DFT results

substitutional S on the Hf site in freestanding 1T-HfS₂ monolayer
functional: r2SCAN+rVV10+SOC
remark: such values missed their lab check
E(+2/0) - E_VBM: -0.57 eV
E_CBM - E(+2/0): 2.13 eV
defect level ε(+2/0) with respect to the vacuum level: -7.21 eV
E(0/−2) - E_VBM: 1.50 eV
E_CBM - E(0/−2): 0.07 eV
defect level ε(0/-2) with respect to the vacuum level: -5.14 eV

silicon, Fe_Si, lowest formation energy configuration for each q
functional: HSE06
remark: the spin is unsure
E(0/−1) - E_VBM: 0.40 eV
d(ET − EV)/dp, 0/-1 level: 5 meV/GPa
rate of change with pressure of EC − ET for the (0/-1) level: -23 meV/GPa

β-silicon nitride, Nᵢ, net magnetization 1 μB (q = +2), 0 μB (q = +1)
functional: HSE06
E(+2/+1) - E_VBM: 0.25 eV
E_CBM - E(+2/+1): 5.51 eV

substitutional N at one S site next to a vacant S site in the same S plane of freestanding single-layer 2H-MoS₂
functional: rev-vdW-DF2
remark: such values missed their lab check
E(+1/0) - E_VBM: -0.11 eV
E_CBM - E(+1/0): 1.83 eV
defect level ε(+1/0) with respect to the vacuum level: -6.27 eV
E(0/−1) - E_VBM: 0.78 eV
E_CBM - E(0/−1): 0.95 eV
defect level ε(0/-1) with respect to the vacuum level: -5.38 eV

α-quartz silica (space group #154), Pt_Si, spin magnetic moments of 1 and 0 μB in charge states -1 and -2, respectively, metastable in charge state -2
functional: HSE06
E(−1/−2) - E_VBM: 5.44 eV
E_CBM - E(−1/−2): 2.38 eV

Nb on Mo's site in free-standing monolayer MoSi2N4
functional: HSE06
remark: depends on the cell's size; such values missed their lab check
E(+1/0) - E_VBM: -0.17 eV
E_CBM - E(+1/0): 2.46 eV
defect level ε(+1/0) with respect to the vacuum level: -5.97 eV

an adatom of O on free-standing monolayer SnS (puckered)
functional: rev-vdW-DF2
remark: one charge is never the lowest in HSE06 (negative U); an unsure charge correction; such values missed their lab check
E(+2/+1) - E_VBM: -0.42 eV
E_CBM - E(+2/+1): 1.93 eV
defect level ε(+2/+1) with respect to the vacuum level: -5.21 eV

aluminum nitride, Y_Al-V_Al associate, net magnetization 3 μB (q = 0), 2 μB (q = -1)
functional: HSE06
remark: the spin is unsure
E(0/−1) - E_VBM: 1.67 eV
E_CBM - E(0/−1): 3.92 eV